## D019 Co3W in P63/mmc, no. 194, uniaxial strain ε = -1% along [0001]
hybrid DFT (HSE06) results
density of states within about 0.2 eV of the Fermi level: 0.255 states/eV per atom
spin polarisation near the Fermi level: -16.78 %
largest spin moment on one atom: 1.167 μB